{"formula": "GaB5Sb6", "sg": "Cm", "xc": "DFT (PBEsol)", "computed band-gap energy [eV]": 0.17}
{"formula": "Al5NbC6", "sg": "C2/m", "xc": "DFT (PBE)", "DOS near EF (about ±0.4 eV) [states/eV per atom]": 0.486}
{"formula": "Ni3In2Bi2", "sg": "C2/m", "case": "(001) facet, thickness t = 15.7 Å", "xc": "MACE-MPA-0 (machine-learned potential)", "γ_surf [J m-2]": 0.56}
{"formula": "Ge2Sn3", "sg": "C2/m", "xc": "RPBE", "DOS near EF (about ±0.4 eV) [states/eV per atom]": 0.174}
{"formula": "Mg2GeO4 (magnesium orthogermanate)", "sg": "I-42d", "xc": "rigid-ion Morse (force field)", "elastic stiffness c44 [GPa]": 60.28, "Hill-averaged Poisson ratio": 0.362}
{"formula": "NbWSSe3", "sg": "P3m1", "case": "vanadium-for-W substitution, 1 out of 4", "xc": "vdW-DF-C09", "remark": "doubtful: it includes the strain energy of another functional's geometry", "ΔE_sub [eV]": -0.45}
{"formula": "face-centered cubic gold", "case": "(111) facet, thickness t = 9.4 Å", "xc": "DFT (PBEsol)", "DOS near EF (about ±0.2 eV) [states/eV per atom]": 0.302}
{"formula": "NbMoS2Se2", "sg": "P3m1", "case": "As_S defect (next to 3 Mo), biaxial ε∥ = -0.8% on (0001), doping level 1/8", "xc": "DFT (LDA)", "remark": "doubtful: it includes the strain energy of another functional's geometry", "ΔE_sub [eV]": 2.06}